Formula, System, Method, Remark, "Impurity segregation energy at its preferred segregation site, relative to its preferred site in bulk molybdenum (negative if bound) [eV]"
W at the Σ3(110) twist GB in bcc Mo, with 1.19 solute atoms per square nanometre, GGA-PBEsol, the same calculation in r2SCAN missed its lab check; the solute's site lies off the boundary plane, 0.01